Co3Pt (R-3m) by r2SCAN => net magnetic moment μ 1.5 μB per atom
LaHg3 (P63/mmc) by r2SCAN => formation energy from the elements -0.5 eV/atom
NiF3 (C2/m) by r2SCAN+U => net magnetic moment μ 0.2 μB per atom
ZnMnO3 (R-3) by r2SCAN => net magnetic moment μ 0.6 μB per atom